LDA+SOC predicts that the (101) CuAu-type BiNa surface (16.9 Å thin film) (remark: doubtful) has a DOS within ~0.2 eV of EF of 0.343 states/eV per atom.
DFT-PBE gives the (110) Ag surface (7.1 Å thin film) (remark: doubtful) a DOS within ~0.2 eV of EF of 0.254 states/eV per atom.